DFT results

compound & system & theory & remark & result \\
\hline
clean TiN(100) surface & tricarbonyl(trimethylenemethane)ruthenium adsorbed on a full inhibitor layer of pivalic acid (bound by tBuCOOH → C5H9O2* + ½ H2; 3.9 per nm²), 1.78 nm² supercell & rev-vdW-DF2//r2SCAN+rVV10 & not checked against measurements; its electronic state is in doubt; the reference layer relaxed to a lower form & non-dissociative adsorption energy (negative if bound) -0.31 eV \\
neutral Lu atom interacting with a neutral Tl atom in vacuum & lowest electronic state found, relative to the separated-atom limit & scalar-relativistic Hartree-Fock & not checked against measurements & energy relative to the separated atoms at R = 1 Å 322.0 eV; energy relative to the separated atoms at R = 1.1 Å 206.1 eV \\
α-cristobalite SiO2(101) with 4.9 single silanols per nm² & O atom (in C4H11O3Si; bonded to H and Si; accepting an H bond from O) of the adsorbed product of the step O-Si(OEt)3* + H2O → O-Si(OH)(OEt)2* + EtOH (earlier: Si(OEt)4 binds at O-H and loses OEt as EtOH), coverage 0.61 per nm² & HSE06 ΔSCF on r2SCAN+rVV10 geometries & not checked against measurements; the product may have lower forms & shift in O 1s core ionisation energy relative to oxygen attached to 2 H in H$_{2}$O gas -1.07 eV \\
NiSi(010) (clean surface, Pnma indexing, b = shortest axis) & F atom (in BF2; bonded to B; one of 2 alike) of reacted BF3 (split into BF2 (on Si) and F (on Si)), surface coverage 0.89 nm⁻² & r2SCAN on r2SCAN+rVV10 geometries & the thin slab distorts; the surface is metastable, as it has a lower form; other products may be lower & Bader charge on F in the ground state -0.85 e; net Bader charge of the core-ionized fluorine atom, core-hole charge included -0.06 e; Bader electrons gained by the adsorbate upon core-hole creation (overestimates the charge transfer) 0.57 \\
clean NiAl(110) surface & C atom (in CF; bonded to F, and to 2 Ni and 2 Al of the surface) of reacted CF2 (split into CF (on Al and Ni) and F (on Al)), surface coverage 1.08 nm⁻² & r2SCAN ΔSCF on r2SCAN+rVV10 geometries & not checked against measurements; other products may be lower & shift in C 1s core ionisation energy (binding energy plus adsorbate-free surface work function) relative to carbon attached to 2 F in CF$_{2}$ gas -8.98 eV; initial-state contribution to ΔCEBE(C 1s) w.r.t. C bonded to 2 F in an isolated CF$_{2}$ molecule, with the work function φ of the adsorbate-free slab added -2.63 eV; core-hole relaxation component of the carbon 1s binding energy shift relative to C bonded to 2 F in an isolated CF$_{2}$ molecule, vacuum-aligned by adding the work function of the adsorbate-free slab -6.35 eV \\
ionization of [Te(OH)$_{6}$] in water to its conjugate base [TeO(OH)$_{5}$]⁻ and H⁺ & - & r2SCAN-D4/SMD//B3LYP-D4 with 12 explicit outer waters & the same calculation in ωB97M-V/SMD missed its lab check; the method's mean absolute error on like measurements is 2.6 log units & pK_a at 25 °C 4.5 \\
amorphous In-Ga-Zn oxide (In:Ga:Zn = 2:1:2) & O atom (bonded to 1 In, 1 Ga and 2 Zn; 2.85 Å from the defect) at interstitial H (charge -1; as H on metal; nearest metals Zn at 1.8 Å, In at 1.8 Å, Zn at 3.0 Å, Ga at 3.0 Å and In at 3.0 Å) & r2SCAN & not checked against measurements; a learned potential made the glass; usually not the lowest form at this charge; includes a lasting rearrangement of the glass; without the cell's charged background, about 0.2 eV higher per unit of positive charge; with the core hole its sign may differ & initial-state contribution to the O 1s binding energy shift from the average over O atoms in the defect-free film -0.07 eV; O 1s binding energy shift in the initial-state approximation, relative to the same atom without the defect -0.09 eV \\
the reaction Mo(HCl)(NH)Cl* → Mo(NH)Cl* + HCl* on Mo/N-terminated β-Mo2N(001) & - & optB88-vdW//rev-vdW-DF2 & this method puts whole depositions too far uphill & reaction energy for separately adsorbed reactants and products -0.09 eV \\